First-principles data

| Formula | Symmetry | Case | Theory | Remark | Result |
|---|---|---|---|---|---|
| Sc₅SbTe₅ | C2/m | (010) facet, Sc₅SbTe₅-terminated, with Sc₅SbTe₅ beneath | r²SCAN+rVV10 | - | γ_surf 0.50 J/m^2 |
| Zr5Sb3P | P63/mcm | (10-11) surface, ending in half a plane of Zr2P over ZrSb, ZrSb, ZrSb, Zr2P and Sb | r2SCAN | - | change in distance of the outermost Zr atoms from the slab midplane on relaxation -0.38 Å; change in distance of the outermost P atoms from the slab midplane on relaxation 0.30 Å |
| pseudowollastonite-type BaGeO₃ | - | Co dopant on a Ge site (CoGe), 8f site, fractional coordinates 0.12, 0.46, 0.25 | r²SCAN with HSE06 band edges | - | (-1/-2) charge transition level above the VBM 4.92 eV; (-1/-2) charge transition level below the CBM 0.50 eV |
| C₁₄H₁₆N₂O₈Zn | P-1 | (010) facet, terminated by half a plane of H, with O and CH beneath, from the bulk band edges | HSE06 | - | E_vac − E_CBM 4.69 eV |
| Ag2ZnIn2S5 | Cm | Ag on Zn's site | r²SCAN with HSE06 band edges | - | (0/-1) charge transition level above the VBM 0.20 eV; (0/-1) charge transition level below the CBM 1.04 eV |
| Rb4Th2(P2Se6)3 | P-1 | Cl on Se's site, site 2i at 0.27 0.03 0.98, in the growth that favours it most | r²SCAN+rVV10 with HSE06 band edges | - | formation energy (charge +1, Fermi level at VBM) 0.10 eV; formation energy (charge -1, Fermi level at VBM) 2.36 eV |
| V₂Ba₃O₈ | R-3m | (01-12) facet, O-terminated, with Ba beneath, from the bulk band edges | HSE06 | - | E_vac − E_CBM 1.43 eV |
| Al₃AuFe₂ | P4/mmm | (101) facet, terminated by half a plane of Al, with Fe beneath | r2SCAN | - | E_vac − EF 4.24 eV |
| PdLi₂ | P6/mmm | neutral Pd vacancy (VPd), Pd-rich | r2SCAN | Another defect let the crystal relax to a form that is 4 meV per atom lower, so the crystal may be unstable, though in a metal so small a gain may come from the sampling of k-points | E_f 1.83 eV |
| In₂Mg₄N | I4₁/amd | (101) facet, In-terminated, with Mg, In and Mg beneath | r2SCAN | - | γ_surf 0.95 J/m^2 |
| Ta4MoFe | P4/mmm | (001) surface, ending in Ta over Fe and, on the other side, ending in Ta over Mo | r2SCAN | - | mean surface energy γ 3.25 J/m^2; directionally averaged mean tensile surface stress f 3.0 N/m |
| Fe₂La₂O₃S₂ | I4/mmm | neutral La vacancy (VLa), La-rich | r2SCAN | - | unrelaxed defect formation energy 11.75 eV |
| huntite-type TbFe₃B₄O₁₂ | - | (01-12) facet, O-terminated, with TbBO (out of TbFeB₂O₂) and O beneath, from the bulk band edges | HSE06 | 4f levels left out | ionisation energy 7.81 eV |
| orthorhombic Al₆Mn | - | Mg as a dilute alloying solute | r2SCAN | it replaces Al | ΔH_soln (at solute saturation) 0.50 eV; volume change ΔV 7.7 Å³ per solute atom |
| MgScGaO4 | Imma | O vacancy, site 8h at 0 0.01 0.25 | HSE06 | further charges may be stable | (+2/0) charge transition level above the VBM 3.03 eV; (+2/0) charge transition level below the CBM 1.75 eV |
| type-II clathrate Ge | Fd-3m | N on Ge's site, site 8a at 0.12 0.12 0.12, in the growth that favours it most | r²SCAN with HSE06 band edges | - | formation energy (charge +1, Fermi level at VBM) 1.81 eV; formation energy (charge 0, Fermi level at VBM) 3.19 eV |